BaSrMgS2Br2 in Cmcm / PBEsol / mixing energy relative to Ba<sub>2</sub>MgS<sub>2</sub>Br<sub>2</sub> and Sr<sub>2</sub>MgS<sub>2</sub>Br<sub>2</sub> in the I4/mmm structure 3.517 meV per atom